Computed values

With derived from the study of a defect (r2SCAN, against HSE06's band edges), and from the study of self-trapping (r2SCAN, with the carrier's self-interaction removed), we obtain for BaNb₂O₆ (No. 55) a reaction energy for replacement of a hole by a proton of -1.65 eV.